First-principles data

BaZnAsF in P4/nmm, neutral Zn vacancy, 32-atom cell, from the pure elements / r²SCAN / defect formation enthalpy ΔHf 1.93 eV
zinc-blende aluminum arsenide (110), film thickness 18.2 Å / GGA-PBE / surface formation energy 0.72 J/m^2
scheelite-type zirconium germanate / GGA-PBEsol (remark: doubtful) / ΔEf -2.69 eV/atom
GeSb2Se2Te2, sheet / r2SCAN+rVV10 (remark: doubtful) / conduction band minimum below the vacuum level 5.40 eV
Ga6TeS5, sheet / PBE+D3 (remark: doubtful) / conduction band minimum below the vacuum level 4.17 eV
ordered PbTe0.75S0.25 in Pm-3m, No. 221 / PW91 / atomic volume 33.3 Å³/atom
Ga2TaScAs2 (110) in F222, No. 22, film thickness 6.6 Å / PBE+rVV10L / work function φ 4.21 eV
ordered Mg7Si0.5Ge0.5N6 in I222, No. 23 / GGA-PBE / atomic volume 11.8 Å³/atom